With GW (G₀W₀@r²SCAN), we obtain for monoclinic BaRh2Se4 (P2_1/m) (start: r²SCAN) a calculated band gap E_g of 1.50 eV.
With r²SCAN, we obtain for cubic Ba8Zn4TaW3O24 (Pm-3m) a formation energy per atom of -2.72 eV atom⁻¹.